{"compound": "VGa3", "space_group": "I4/mmm", "system": "(100) surface, 3.7 Å film", "method": "HSE06 hybrid DFT", "work function [eV]": 4.53}
{"compound": "AlPd₄Sr₂Zn₃", "space_group": "P-4m2", "system": "Va_Zn⁰ (4-fold site), supercell of 30 atoms", "method": "DFT (PBEsol)", "N(E) within ~0.4 eV of EF [states/eV per atom]": 0.370}
{"compound": "CoF₆MgTl₂", "space_group": "Fm-3m", "method": "r2SCAN meta-GGA", "cell length a [Å]": 8.198}
{"compound": "La3ScNi8", "space_group": "Cm", "system": "neutral Ni vacancy (site 1 of 4), 36-atom cell", "method": "HSE06 hybrid DFT", "N(E) within ~0.4 eV of EF [states/eV per atom]": 0.446}
{"compound": "IrLi₃O₄", "space_group": "P-1", "system": "Va_Li⁰ (site 1 of 2), supercell of 32 atoms", "method": "r2SCAN meta-GGA", "remark": "doubtful: the moment doesn't fit the electron count, so bands are partly filled on this k-mesh", "net spin magnetic moment per cell [Bohr magnetons]": 0.691, "max. atomic spin moment ms [Bohr magnetons]": 0.848}
{"compound": "Co₃Mo", "space_group": "Pmmn", "system": "(100) face, film thickness 6.0 Å", "method": "r2SCAN meta-GGA", "remark": "doubtful", "surface energy per unit area [J/m²]": 2.61}
{"compound": "SrPt3Si2", "space_group": "P63/mmc", "system": "Co substituting for Pt (7-fold site), 1 in 18", "method": "HSE06 hybrid DFT", "substitution energy E_sub [eV]": 1.81}
{"compound": "H₃O₂Rb", "space_group": "Cmc2₁", "method": "HSE06 hybrid DFT", "cell length a [Å]": 4.214, "unit-cell edge length b [Å]": 11.23, "c [Å]": 6.033}
{"compound": "Fe2Zr3Si4", "system": "(010) film, about 8 Å thick (on the ordered crystal's own axes), with Mn for the outermost Fe", "method": "DFT (PBEsol)", "N(E) within ~0.2 eV of EF [states/eV per atom]": 0.646, "spin polarisation near the Fermi level [%]": -14.54, "max. atomic spin moment ms [Bohr magnetons]": 2.970}
{"compound": "CuRh₃", "space_group": "R-3m", "method": "r2SCAN meta-GGA", "N(E) within ~0.2 eV of EF [states/eV per atom]": 1.106, "Fermi velocity averaged over the Fermi surface [10⁵ m/s]": 4.457}
{"compound": "Ti5Al2N3", "space_group": "R-3m", "system": "Hf substituting for Ti (site 2 of 3), 1 in 20", "method": "MS1", "N(E) within ~0.4 eV of EF [states/eV per atom]": 0.424}
{"compound": "CMoNbRu", "space_group": "P-6m2", "system": "Ta_Nb, 1 out of 8", "method": "PET-MAD-S 1.6 (machine-learned potential)", "substitution energy E_sub [eV]": -0.22}
{"compound": "As₅HfLa₄", "space_group": "I4", "system": "Sn_As (next to 2 Hf and 4 La), 1 out of 15", "method": "HISS", "N(E) within ~0.4 eV of EF [states/eV per atom]": 0.153}
{"compound": "CoSiTa₄", "space_group": "P4/mcc", "method": "HSE06 hybrid DFT", "remark": "doubtful: it includes the strain energy of another functional's geometry", "heat of formation [eV/atom]": -0.38}
{"compound": "ClN₂Sr₂", "space_group": "C2/c", "system": "(010) face, film thickness 8.1 Å", "method": "DFT-LDA", "electron affinity [eV]": 1.32}
{"compound": "Ir₁₀MoV", "space_group": "Imm2", "method": "r2SCAN meta-GGA", "atomic volume [Å3/atom]": 14.2}